Simulation summary

In5AsSb4 (010) surface [#44], slab thickness = 11.4 Å
functional: r²SCAN
surface energy γ: 0.47 J/m^2

GaAlAsSb [Pmc21]
functional: PET-OMat-S (machine-learned potential)
Debye temperature from elastic constants: 292.9 K

B3PAsSb (010) surface [#8], slab thickness = 3.4 Å
functional: HSE
calculated electronic band gap: 1.94 eV

Hf2S3Te [Pm], sheet, 2 layers
functional: HISS+SOC
remark: doubtful: this k-mesh is coarse for a metal
CBM depth below vacuum: 4.85 eV

Ir4Co6NiPtAl4 [#69]
functional: SOGGA
remark: doubtful: it includes the strain energy of another functional's geometry
formation energy from the elements: -0.30 eV per atom

Y2Pd2In [P4/mbm], (100) surface, 3.8 Å film
functional: optB86b-vdW
N(E) within ~0.2 eV of EF: 0.737 states/eV per atom

Zr3Co4Ge2Si2 [Immm], neutral Si vacancy, 33-atom cell
functional: r²SCAN
average outward movement of the atoms coordinating the defect site: 0.071 Å
maximum host-atom displacement Δr_max: 1.877 Å

ZrTiSe3Te [#6], arsenic substitutional on tellurium (next to 2 Ti and 1 Zr), 1-in-4 replacement
functional: TM
remark: doubtful: it includes the strain energy of another functional's geometry
ΔE_sub: 0.96 eV

Cu3Au-type NbIr3, molybdenum substitutional on iridium, 1-in-24 replacement
functional: r²SCAN
unit-cell parameter a: 3.905 Å
⟨dNN⟩ (dopant site, 12-fold coordination): 2.766 Å
atomic volume change ΔΩ/Ω0: 0.404 %

Mo2C (110) surface [#60], slab thickness = 3.7 Å
functional: GGA-PBEsol
electron work function: 3.66 eV
lab value: Mo2C (phase not stated): work function = 4.74 eV

NaSrTa2O6 [#65], neutral tantalum-site vacancy, calculated in a cell of 30 atoms
functional: HSE
N(E) within ~0.4 eV of EF: 0.367 states/eV per atom

TaTi3Si2Ge2 [#25], niobium substitutional on tantalum, 1-in-4 replacement
functional: HSE
N(E) within ~0.4 eV of EF: 0.391 states/eV per atom